Simulation summary

When ordered Ge0.1875Si0.8125 [Cm] (+1% [100] uniaxial strain) is calculated with GFN1-xTB (tight binding), the electron band mass is 0.37 m₀. We ran revPBE+D3(BJ) on PbSi3C2Ge2 [P3m1] and found that its lowest zone-centre optic mode frequency (negative when imaginary) is 50.99 cm^-1.